At the r2SCAN+rVV10 level, Fe on Mo's site beside an adatom of H in free-standing monolayer 2H-MoS2 (remark: such values missed their lab check) shows a transition level above valence band (+2/+1) of -0.74 eV, a transition level below conduction band (+2/+1) of 2.50 eV, a transition level relative to the vacuum level (+2/+1) of -6.90 eV, a transition level above valence band (+1/0) of 0.38 eV, a transition level below conduction band (+1/0) of 1.39 eV and a transition level relative to the vacuum level (+1/0) of -5.78 eV.